DFT results

At the DFT-r2SCAN level, a Ga atom (bonded to 5 O; to 4 O without the defect; 2.63 Å from the defect) at interstitial H (charge -1; as a hydroxyl; nearest metals Ga at 2.6 Å, Ga at 2.6 Å, Zn at 3.1 Å, Zn at 3.1 Å and Zn at 3.2 Å) in amorphous InGaZnO4 cooled from the melt at 3 K/ps (remark: not checked against measurements; a learned potential made the glass; metals trap two of the electrons, and in HSE06 such forms are almost never as stable as charge +1; includes a lasting rearrangement of the glass; without the cell's charged background, about 0.2 eV higher per unit of positive charge; with the core hole its sign may differ) shows a ΔE_B(Ga 1s, initial state) with respect to the pristine-film Ga average of -0.12 eV and an initial-state ΔBE(Ga 1s) vs. the same atom without the defect of 0.03 eV.